Simulation summary

PBEsol run on ScAgTiSeS3 (space group C2/m) finished: enthalpy of mixing ΔH_mix from the Imma end members ScAgTiS4 and ScAgTiSe4 = 8.318 meV per atom